compound & symmetry & system & method & E$_{strained}$ − E$_{unstrained}$ [meV atom⁻¹] & uniaxial stress σ (positive in tension) [GPa] \\
\hline
Sr$_2$RuNbO$_6$ & No. 123 & -2% [110] uniaxial strain & MACE-MPA-0 (machine-learned potential) & 2.892 & -3.478 \\
CoNiCu$_2$ & No. 44 & +1.5% [001] uniaxial strain & EAM (force field) & 1.425 & 2.572 \\